- monoclinic WMo2NbO8 in P2/m, No. 10, lattice fixed to that of WMo2VO8: r2SCAN meta-GGA density of states within about 0.4 eV of the Fermi level 0.410 states/eV per atom
- monoclinic C4MnNTe5 in C2/c, No. 15: HSE06+D3(BJ) (remark: doubtful: differences from other cells or methods may come from unequal k-meshes, smearings or other settings) largest spin moment on one atom 1.891 μB
- cubic cesium hexachlorotantalate in F-43m, No. 216: DFT (PBEsol) bulk modulus 6 GPa
- In3Al4P4Bi3 in R3m: MACE-MPA-0 (machine-learned potential) (remark: without LO-TO splitting) top optical phonon 444 cm-1
- TiNb2Mn3 in P4/mmm: DFT-LDA (remark: doubtful: the average over energy may be far from the value at the Fermi level itself, and can even change the other way) density of states within about 0.2 eV of the Fermi level 0.780 states/eV per atom
- monoclinic PbHg2S2Se in C2, No. 5, lattice fixed to that of CdHg2S2Se: AK13 mean electron mass 0.44 m_e
- NaAgBaFeV2O8 in P3m1: r2SCAN meta-GGA volume 12.9 Å³/atom
- rhombohedral Al4AsSb3 in R3m, No. 160: r2SCAN meta-GGA mean electron mass 0.14 m_e
- monoclinic Hf2Zr2Se7Te in Pm, No. 6, -1.5% uniaxial strain parallel to [100]: HSE06+D3 calculated band gap 0.38 eV
- monoclinic La2Ni2O5 in C2/c, No. 15, pressure: 2 GPa: HSE06 hybrid DFT largest spin moment on one atom 1.690 μB
- cubic silver gallium telluride in F-43m, No. 216: HSE06 hybrid DFT calculated band gap 0.00 eV; vs lab value: AgGaTe2 (chalcopyrite, I-42d): band gap = 1.35 eV
- Ru4PtGa5 in P4/mmm: DFT-LDA density of states within about 0.2 eV of the Fermi level 0.707 states/eV per atom
- tetragonal Co3Ni5 in I-4m2, No. 119, lattice fixed to that of Rh3Ni5: HSE06 hybrid DFT density of states within about 0.2 eV of the Fermi level 0.353 states/eV per atom, spin polarisation near the Fermi level -35.98 %, largest spin moment on one atom 2.330 μB
- C14 TaCo2 in P6_3/mmc, No. 194, under biaxial strain of +1% in the (0001) plane: r2SCAN meta-GGA strain normal to the (0001) plane -0.722 %
- tetragonal La2Ni3MnSi4 in P-4m2, No. 115, lattice fixed to that of La2Ni3MnGe4: MS-B86bl (remark: doubtful) spin polarisation near the Fermi level 4.29 %
- tetragonal LiAgSc2Se4 in I-4, No. 82: HISS volume 27.0 Å³/atom
- tetragonal Fe7Co in I4/mmm, No. 139: N12 net moment 2.24 μB/atom
- cubic aluminum antimonide in Pa-3, No. 205: WC bulk modulus 55 GPa; vs lab value: AlSb (zincblende, F-43m): bulk modulus = 57 GPa (EDXD)
- AgRhSi2 in P21/m: HSE06 hybrid DFT (remark: doubtful) calculated band gap 0.00 eV
- triclinic C2H4FNS in P-1, No. 2, pressure: 2 GPa: PBEsol+D3(BJ) calculated smallest direct gap 2.869 eV
- half-Heusler TbPtBi, lattice fixed to that of TbPtSb: BEEF-vdW net moment 1.97 μB/atom
- CrB-type manganese monoboride, under biaxial strain of -0.8% in the (010) plane: HISS density of states within about 0.2 eV of the Fermi level 0.226 states/eV per atom, spin polarisation near the Fermi level -12.53 %, largest spin moment on one atom 2.843 μB
- tetragonal ZrNb4Co in P4/mmm, No. 123: SevenNet-l3i5 (machine-learned potential) (remark: without LO-TO splitting) top optical phonon 206 cm-1
- monoclinic scandium oxybromide in C2/m, No. 12: r²SCAN+D3(BJ) density 3.976 g/cm³, mean distance to the nearest neighbour 2.331 Å, lattice constant a 17.84 Å, lattice constant b 3.749 Å, lattice constant c 7.050 Å, β of the conventional cell 93.51 °
- tetragonal Au3PSe4 in I-42m, No. 121: PET-OMAD-S (machine-learned potential) energy of formation 0.09 eV/atom
- trigonal BiAs2Te3 in P-3m1, No. 164: rev-vdW-DF2 volume 29.2 Å³/atom
- triclinic C8H9NOS in P-1, No. 2, pressure: 1.5 GPa: B1WC calculated band gap 4.38 eV
- tetragonal MnCo3Pt2Ni2 in P-4m2, No. 115: PET-OMat-S (machine-learned potential) volume 12.4 Å³/atom
- PbRhF6 in R-3: BEEF-vdW density of states within about 0.2 eV of the Fermi level 0.813 states/eV per atom, spin polarisation near the Fermi level -85.52 %, largest spin moment on one atom 0.626 μB
- monoclinic C6H10O6 in C2, No. 5, pressure: 6 GPa: G0W0+BSE binding energy of the lowest direct exciton 2.000 eV, refractive index at 589 nm with excitons 1.615
- NiTa2Br12 in P-1: r2SCAN meta-GGA hole mass (harmonic mean over directions) 0.810 m_e, largest spin moment on one atom 1.532 μB
- tetragonal CsAuBr2I in I4/mmm, No. 139: HSE06 hybrid DFT calculated smallest direct gap 1.427 eV